DFT results

decomposition of adsorbed cyclo[CH(SiH<sub>2</sub>)CHCHCHCH] into the adsorbates cyclo[CH(SiH)CHCHCHCH] and H on ScSi(010) terminated by Sc and Si (unit cell with c < a < b) by rev-vdW-DF2 (remark: not checked against measurements; the program warned about an electronic state) → reaction energy relative to isolated adsorbed species, without coadsorbate interactions 0.02 eV
oxygen vacancy near the Al<sub>2</sub>O<sub>3</sub>/GaN(0001) interface, 4.7 Å into the amorphous Al2O3 from interface 2, the N face, (000-1), of GaN against Al2O3, at a site bonded to 3 Al, Fermi level at the VBM of GaN, against O2 molecules by DFT-r2SCAN (remark: one site in one model; not checked against measurements) → ΔE<sub>f</sub>, charge state +1 4.02 eV, ΔE<sub>f</sub>, charge state 0 6.39 eV